DFT results

Sn2Si3C3 (space group Pm), +1% biaxial strain in the (100) plane; PET-MAD-S 1.6 (machine-learned potential) (remark: without LO-TO splitting); highest zone-center phonon frequency: 1067 cm-1
YNiAuZn (space group R3m), (0001) plane strained biaxially by +2.25%; DFT-PBEsol; volume: 18.1 Å³/atom
AuLaO2 (space group R-3m); DFT-HSE06; computed smallest direct gap: 3.842 eV
Cs2SeCl4Br2 (space group I4/mmm); DFT-HSE06; mean electron effective mass: 0.63 m_e
Ti2Au (space group I4/mmm); MS-B86bl; formation energy: -0.43 eV/atom
B1 BaO; AM05; mean electronic relative permittivity: 4.201; long-wavelength refractive index (mean over directions): 2.050; birefringence (extraordinary less ordinary index): 0.000; vs expt.: electronic permittivity 4 (298 K), refractive index 1.98 (at 589 nm, made by fusion)
Co2NiAl (space group P4/mmm), external pressure of 6 GPa; DFT-HSE06; net magnetic moment: 0.84 μB/atom
IrSi2 (space group I4/mcm); DFT-r2SCAN; density of states within about 0.2 eV of the Fermi level: 0.271 states/eV per atom
ordered Mg0.5Zn0.5GeP2 (space group I-4); DFT-PBEsol; volume: 20.8 Å³/atom
NaAuPbTe2 (space group P2/c); PET-MAD-S 1.6 (machine-learned potential); formation energy: -0.57 eV/atom
SrSiF (space group R-3m); DFT (LDA); computed smallest direct gap: 1.328 eV
BaWO4 (space group I41/amd); DFT-HSE06; volume: 19.4 Å³/atom
Ga3B4P7 (space group I-4m2), -2% biaxial strain in the (100) plane; HISS; computed band gap: 1.03 eV
Nb3Co2Al3 (space group P-62m); PBEsol+SOC; density of states within about 0.2 eV of the Fermi level: 0.721 states/eV per atom; largest spin moment on one atom: 0.620 μB; largest orbital moment on one atom, in size: 0.030 μB
ordered Mg0.75Zn0.25Se0.25Te0.75 (space group Cm); PET-OMAD-S (machine-learned potential); lowest optical phonon at the zone centre (negative if imaginary): 33.31 cm⁻¹
ScHfZnGa (space group P4mm); r²SCAN+rVV10; density of states within about 0.2 eV of the Fermi level: 0.332 states/eV per atom; mean Fermi velocity: 2.976 10⁵ m/s
HfAgZn2 (space group Fm-3m); PBEsol+SOC; density of states within about 0.2 eV of the Fermi level: 0.469 states/eV per atom; mean Fermi velocity: 5.092 10⁵ m/s; shear modulus (Hill average): 40.68 GPa; Young's modulus (Hill average): 109.9 GPa; elastic constant C11: 151.3 GPa; elastic constant C12: 108.7 GPa
alpha-SrSiO3, (100) plane strained biaxially by +0.8%; DFT-r2SCAN (remark: without LO-TO splitting); highest zone-center phonon frequency: 1142 cm-1
NiCuIn (space group Amm2); DFT-HSE06; density of states within about 0.2 eV of the Fermi level: 0.330 states/eV per atom; shear modulus (Hill average): 43.52 GPa; Young's modulus (Hill average): 114.1 GPa; Poisson's ratio (Hill average): 0.310; longitudinal speed of sound in a polycrystal: 4.434 km/s; transverse speed of sound in a polycrystal: 2.325 km/s
Cr2In (space group I4/mmm); DFT-r2SCAN; density: 8.434 g/cm³; mean distance to the nearest neighbour: 2.528 Å; lattice constant a: 3.021 Å; lattice constant c: 9.441 Å; mean distance from the Cr site to its 4 nearest neighbours: 2.386 Å
KTaAs2 (space group I-42d); PET-OMat-S (machine-learned potential) (remark: without LO-TO splitting); highest zone-center phonon frequency: 286 cm-1
In4PBiSb2 (space group R3m); PET-OMAD-S (machine-learned potential); formation energy: -0.03 eV/atom
CaGeF6 (space group Fm-3m); DFT (LDA); mean electronic relative permittivity: 1.923; long-wavelength refractive index (mean over directions): 1.387; birefringence (extraordinary less ordinary index): 0.000
Sc4HfTiIn6 (space group I4/mmm); DFT-HSE06 (remark: doubtful); volume: 21.7 Å³/atom